Simulation summary

formula; symmetry; method; density of states within about 0.2 eV of the Fermi level [states/eV per atom]
Ca2HfBiO6; R3, rhombohedral; MS0; 0.355